- aluminum(III) oxide [No. 194], (10-10) facet, 7.8 Å film: r2SCAN ionisation energy 6.53 eV
- AgSbSe [No. 62], (010) facet, 4.3 Å film: r2SCAN ionisation energy 5.14 eV
- MgHg4Te5 [No. 160], (010) facet, 6.9 Å film: HISS (remark: doubtful: the cell's symmetry or starting geometry may have kept it from a lower structure) ionisation energy 5.66 eV
- Na2CuF4 [P21/c], (010) surface, 13.8 Å film: LDA ionisation energy 5.36 eV
- KBiSeTe [No. 160], (11-20) facet, 8.7 Å film: r2SCAN ionisation energy 4.66 eV
- TeAsCl, neutral vacancy on the Te sublattice in a sheet, 36-atom cell: SCAN+rVV10 (remark: doubtful) ionisation energy 6.34 eV
- SrNiF6 [No. 166], (11-20) facet, 7.1 Å film: PBEsol+U ionisation energy 8.99 eV
- Rb2VF2Cl4 [No. 12], (110) facet, 16.8 Å film: r2SCAN ionisation energy 6.34 eV